Calculated properties

At the r²SCAN+rVV10 level, a single Cl2 molecule on a pristine freestanding hexagonal SiO2 bilayer (in its energy well inside the pore) shows a widening of the opening (mean in-plane move of the nearest O atoms away from the guest) of 0.04 Å and a widening of the opening (mean in-plane move of the nearest Si atoms away from the guest) of 0.01 Å.